{"compound": "SrCaZnS3", "space_group": "Cmcm", "method": "B3PW91", "onset of strong absorption (10 per μm) [eV]": 5.053, "reflectance at 589 nm [%]": 14.10, "refractive index at 589 nm": 2.203, "extinction coefficient at 589 nm": 0.000, "refractive index at 193 nm": 2.973, "extinction coefficient at 193 nm": 1.489}
{"compound": "CuAlBr4", "space_group": "C2", "method": "evGW0@r2SCAN", "onset of strong absorption (10 per μm) [eV]": 5.778, "reflectance at 589 nm [%]": 9.290, "refractive index at 589 nm": 1.877, "extinction coefficient at 589 nm": 0.000, "refractive index at 193 nm": 2.406, "extinction coefficient at 193 nm": 0.324}
{"compound": "Ba3As2S8", "space_group": "P-3m1", "method": "PBE0-1/3", "onset of strong absorption (10 per μm) [eV]": 5.116, "reflectance at 589 nm [%]": 13.52, "refractive index at 589 nm": 2.163, "extinction coefficient at 589 nm": 0.000, "refractive index at 193 nm": 2.896, "extinction coefficient at 193 nm": 0.845}
{"compound": "Cu3PS4", "space_group": "#121", "method": "DFT (r2SCAN)", "onset of strong absorption (10 per μm) [eV]": 1.920, "reflectance at 589 nm [%]": 34.08, "refractive index at 589 nm": 3.474, "extinction coefficient at 589 nm": 1.030, "refractive index at 193 nm": 2.265, "extinction coefficient at 193 nm": 1.417}
{"compound": "Ca2MgTe2S", "space_group": "#71", "method": "DFT (PBEsol)", "onset of strong absorption (10 per μm) [eV]": 2.921, "reflectance at 589 nm [%]": 25.16, "refractive index at 589 nm": 3.013, "extinction coefficient at 589 nm": 0.004, "refractive index at 193 nm": 1.484, "extinction coefficient at 193 nm": 2.111}
{"compound": "Ga6N5P", "space_group": "#146", "method": "DFT (r2SCAN)", "onset of strong absorption (10 per μm) [eV]": 3.692, "reflectance at 589 nm [%]": 20.74, "refractive index at 589 nm": 2.661, "extinction coefficient at 589 nm": 0.162, "refractive index at 193 nm": 2.672, "extinction coefficient at 193 nm": 1.546}
{"compound": "Mg2AgGaSe2S2", "space_group": "#42", "method": "TASK", "onset of strong absorption (10 per μm) [eV]": 3.957, "reflectance at 589 nm [%]": 13.54, "refractive index at 589 nm": 2.164, "extinction coefficient at 589 nm": 0.000, "refractive index at 193 nm": 2.324, "extinction coefficient at 193 nm": 0.865}
{"compound": "RhPSe", "space_group": "#198", "method": "BEEF-vdW", "onset of strong absorption (10 per μm) [eV]": 1.553, "reflectance at 589 nm [%]": 54.33, "refractive index at 589 nm": 5.410, "extinction coefficient at 589 nm": 2.510, "refractive index at 193 nm": 1.128, "extinction coefficient at 193 nm": 1.792}